DFT results

1. W(100) without adsorbates, one impact of a neutral 8 eV He atom, incident along the normal, on a line that passes 1.46 Å from W at the top and 1.59 Å from W at the top, slab at 0 K, at the moment of the greatest force on the projectile: PBEsol on r2SCAN geometries (remark: not checked against measurements; one trajectory, not a mean) potential energy change ΔE_pot from the resting slab and far-off projectile 5.95 eV
2. bare Si(100) p(2x2) slab with tilted dimers, one impact of a neutral 12 eV He atom, incident along the normal, aimed at a point 0.1 Å from the middle of the widest gap between the top atoms, on a line that passes 2.00 Å from Si 1.4 Å below the top and 0.10 Å from Si 2.7 Å below the top, slab at 0 K, at the moment of the greatest force on the projectile: r²SCAN (remark: not checked against measurements; one trajectory, not a mean) potential energy change ΔE_pot from the resting slab and far-off projectile 10.67 eV
3. bare Pt(111), one impact of a neutral 6.8 eV Xe atom, incident at 45° from the normal, on a line that passes 1.84 Å from Pt at the top and 1.91 Å from Pt at the top, slab at 0 K, at the moment of the greatest force on the projectile: r2SCAN+rVV10 on r2SCAN geometries (remark: not checked against measurements; one trajectory, not a mean) potential energy change ΔE_pot from the resting slab and far-off projectile 1.78 eV
4. clean (-111) surface of monoclinic HfO2, one impact of a neutral 25 eV Ne atom, incident along the normal, aimed at a point 0.1 Å from the highest Hf atom, on a line that passes 1.69 Å from O at the top and 0.10 Å from Hf 0.9 Å below the top, slab at 0 K, at the moment of the greatest force on the projectile: r2SCAN+rVV10 on r2SCAN geometries (remark: not checked against measurements; one trajectory, not a mean) potential energy change ΔE_pot from the resting slab and far-off projectile 22.18 eV